Simulation summary

BaSr<sub>2</sub>SnO (001) (space group P4/mmm, No. 123) (outermost layer a half layer of Sr<sub>2</sub>O, subsurface BaSn) was studied in r2SCAN+rVV10, where its γ<sub>surf</sub> equals 0.87 J/m^2. Within DFT-r2SCAN, the (103) surface of CeRu2P2 (space group I4/mmm) (ending in Ru over P) is found to have a vacuum work function of 3.56 eV. An indium self-interstitial in BaIn<sub>2</sub>O<sub>4</sub> (space group P2<sub>1</sub>/m, No. 11) was studied in DD-RSH-CAM, where its (3+/+) thermodynamic transition level above the valence band edge equals 2.89 eV and its (3+/+) thermodynamic transition level below the conduction band edge equals 2.13 eV. Within DFT-r2SCAN, CaCu<sub>2</sub>Ge<sub>2</sub> (103) (space group I4/mmm, No. 139) (outermost layer Cu, subsurface Ge) is found to have a vacuum work function of 3.97 eV. A cadmium monovacancy in MgCd<sub>2</sub>Se<sub>2</sub>S (space group Cmc2<sub>1</sub>, No. 36) (at the allowed chemical potentials that minimize its formation energy) was studied in r2SCAN+rVV10 with HSE06 band edges, where its formation energy E<sub>f</sub> of the defect with charge -2 for a Fermi level at the top of the valence band equals 4.58 eV. Within r2SCAN with HSE06 band edges, Cu on Cd's site in wurtzite-stannite Cu2CdGeS4 (space group Pmn21) is found to have an unpaired-electron count n<sub>unp</sub> at a net charge of 0 of 1 and an unpaired-electron count n<sub>unp</sub> at a net charge of -1 of 0.00. Within DFT-r2SCAN, DyCuGe (0001) (space group P6<sub>3</sub>mc, No. 186) (outermost layer a half layer of Dy, subsurface Ge) is found to have a vacuum work function of 2.16 eV. Within DD-RSH-CAM, a bromine substitutional on sulfur in Tl<sub>3</sub>SbS<sub>3</sub> (space group R3m, No. 160) (remark: further charges may be stable) is found to have a (+/0) thermodynamic transition level above the valence band edge of 1.62 eV and a (+/0) thermodynamic transition level below the conduction band edge of 0.36 eV. Within DFT-r2SCAN, ThAl<sub>3</sub> (10-11) (space group P6<sub>3</sub>/mmc, No. 194) (outermost layer 2 Al, subsurface Th) is found to have a mean in-plane tensile surface stress of 0.5 N/m. Within DFT-r2SCAN, a neutral barium monovacancy in cubic barium tin oxide (Ba-rich) is found to have a formation enthalpy of 9.87 eV. CuAuAl<sub>4</sub> (001) (space group P4/mmm, No. 123) (outermost layer a half layer of Au, subsurface 2 Al) was studied in DFT-r2SCAN, where its vacuum work function equals 4.35 eV. Within DFT-r2SCAN, CsCl-type LuCd (110) (outermost layer LuCd, subsurface LuCd) is found to have a vacuum work function of 3.89 eV. Zr<sub>2</sub>S (100) (space group Pnnm, No. 58) (outermost layer a half layer of S, subsurface Zr, S, Zr, Zr, Zr, ZrS, Zr, Zr, ZrS, Zr, Zr, Zr, S, Zr and 2 S) was studied in DFT-r2SCAN, where its S surface-atom displacement along the outward normal, referenced to the slab center equals -0.17 Å. Within r2SCAN with HSE06 band edges, Pb on Bi's site in Bi3In5S12 (space group C2/m) (site 4i at 0.45 0 0.29) is found to have a (+/−) thermodynamic transition level above the valence band edge of 0.14 eV and a (+/−) thermodynamic transition level below the conduction band edge of 1.95 eV. A neutral arsenic monovacancy in ordered GaSb<sub>0.75</sub>As<sub>0.25</sub> (space group P-43m, No. 215) (As-rich) was studied in r2SCAN+rVV10 (remark: ends as Ga on As's site beside a vacancy of Ga), where its formation enthalpy equals 2.98 eV. Within r2SCAN+U, a (100)-oriented surface of cobalt tantalate (CoTa<sub>2</sub>O<sub>6</sub>) (space group P4<sub>2</sub>/mnm, No. 136) (outermost layer 3 O, subsurface CoTa<sub>2</sub>) is found to have a γ<sub>surf</sub> of 1.26 J/m^2.